Simulation summary

Calculations on Rb2HgTe2 (space group Ibam) with PBE yield a magnetic moment of 0.00 μ_B/atom. Calculations on PdPtTeO6 (space group P312) with r2SCAN yield a largest local moment of 1.29 μ_B, a saturation magnetization of 0.00 T and a min(E_non-FM) − EFM of -50.7 meV per magnetic atom. Calculations on LiBaMnAs2 (space group I-4m2) with r2SCAN yield a formation enthalpy of -0.96 eV per atom. With r2SCAN+rVV10, we obtain for LiNbN2 (space group R-3m) a calculated E_gap of 0.51 eV. Calculations on Cs2TiS3 (space group Cmcm) with HSE06 yield a calculated E_gap of 2.27 eV. Calculations on NaMgSb (space group P4/nmm) with r2SCAN+rVV10 yield a formation enthalpy of -0.64 eV per atom. With r2SCAN, we obtain for CsScSiO4 (space group F-43m) a clamped-ion permittivity ε∞ computed with the r2SCAN functional of 2.59. Calculations on ilmenite MgTiO3 with r2SCAN yield a magnetic moment of 0.00 μ_B/atom. Calculations on BeCO3 (space group P3121) with PBE0 yield a calculated minimum direct band gap of 9.04 eV, a mass density of 2.63 g/cc and an E_hull (compound itself excluded from the hull) of 48 meV/atom. Calculations on SiP2 (space group R-3m) with r2SCAN+rVV10 yield a magnetic moment of 0.00 μ_B/atom. With PBEsol, Reuss's bound at 300 K, we obtain for CuBS2 (space group I-42d) a bulk modulus in the Reuss approximation at room temperature calculated with the PBEsol functional of 123 GPa. Calculations on Ba2SrI5Br (space group Pm) with HSE06 yield a calculated E_gap of 4.13 eV. With HSE06, we obtain for Ra2CuAlS4 (space group Fddd) a calculated minimum direct band gap of 3.28 eV, a mass density of 5.35 g/cc and an E_hull (compound itself excluded from the hull) of 27 meV/atom. Calculations on GaSiI3 (space group P21/m) with r2SCAN+rVV10 yield a formation enthalpy of -0.35 eV per atom. With r2SCAN, we obtain for TaO2F (space group P3121) a formation enthalpy of -3.28 eV per atom. With r2SCAN+rVV10, we obtain for Ca3HfTe2Br6 (space group R-3m) a calculated E_gap of 0.43 eV.